First-principles data

PBE0 gives AgCs$_2$F$_6$In in Fm$\bar{3}$m, no. 225 (lattice parameters set to Cs$_2$NaInF$_6$ values) a computed smallest direct gap of 4.665 eV. HSE06+D4 gives Cl$_2$CuLi in R$\bar{3}$m, no. 166 a computed smallest direct gap of 4.157 eV.